Simulation summary

compound & space group & case & method & remark & result \\
\hline
tetragonal LaC2 & I4/mmm & +1.6% uniaxial strain along [001], other dimensions held & GGA-PBEsol & - & lowest zone-centre optic mode frequency (negative when imaginary) 293.3 cm⁻¹ \\
dhcp Al & P6$_3$/mmc & - & GGA-PBE & - & lowest zone-centre optic mode frequency (negative when imaginary) 79.82 cm⁻¹ \\
Al$_5$Cu & R-3c & - & MACE-MPA-0 (machine-learned potential) & - & lowest zone-centre optic mode frequency (negative when imaginary) 48.60 cm⁻¹ \\
TiGe$_2$O$_6$ & C222 & - & MACE-MPA-0 (machine-learned potential) & - & lowest zone-centre optic mode frequency (negative when imaginary) -74.91 cm⁻¹ \\
hcp Sc & - & at a pressure of 1.5 GPa & GGA-PBE & - & lowest zone-centre optic mode frequency (negative when imaginary) 131.8 cm⁻¹ \\
Pt$_3$Co$_3$Fe$_2$ & Fmmm & - & EAM (force field) & - & lowest zone-centre optic mode frequency (negative when imaginary) 56.63 cm⁻¹ \\
MoS$_2$ & - & two-dimensional (2D) nanosheet, uniaxial ε = +3% along the shortest lattice translation & GGA-PBEsol & - & lowest zone-centre optic mode frequency (negative when imaginary) 279.6 cm⁻¹ \\
SnSc$_2$SiO$_7$ & Cm & - & SevenNet-l3i5 (machine-learned potential) & - & lowest zone-centre optic mode frequency (negative when imaginary) 70.75 cm⁻¹ \\
Ni$_2$CoRh & C2/m & - & SevenNet-l3i5 (machine-learned potential) & - & lowest zone-centre optic mode frequency (negative when imaginary) 106.5 cm⁻¹ \\
SiC$_2$ & P-3m1 & - & non-SCC DFTB (tight binding) & - & lowest zone-centre optic mode frequency (negative when imaginary) 226.0 cm⁻¹ \\
MgZnO2 & P3m1 & - & GGA-PBEsol & - & lowest zone-centre optic mode frequency (negative when imaginary) 131.1 cm⁻¹; average ε$_∞$ 3.806; static refractive index n(0) averaged over directions 1.951 \\
V2CN & P4/mmm & -2.4% biaxial strain in the (110) plane & PET-OMat-S (machine-learned potential) & - & lowest zone-centre optic mode frequency (negative when imaginary) -71.85 cm⁻¹ \\
Bi$_4$As & I4/mmm & - & MACE-MPA-0 (machine-learned potential) & doubtful: it relaxed to a cell whose proportions differ from the given one's by over 8% & lowest zone-centre optic mode frequency (negative when imaginary) -35.92 cm⁻¹ \\
AlInO$_3$ & I4/mcm & in the YAlO$_3$ lattice & GGA-PBE & - & lowest zone-centre optic mode frequency (negative when imaginary) -280.7 cm⁻¹ \\
MoW$_2$N$_3$ & Amm2 & - & BLYP & - & lowest zone-centre optic mode frequency (negative when imaginary) 54.30 cm⁻¹ \\
1T-TiSe$_2$ & - & +1% (0001) biaxial strain, out-of-plane dimension fixed & PBE+D3(BJ) & - & lowest zone-centre optic mode frequency (negative when imaginary) 139.6 cm⁻¹ \\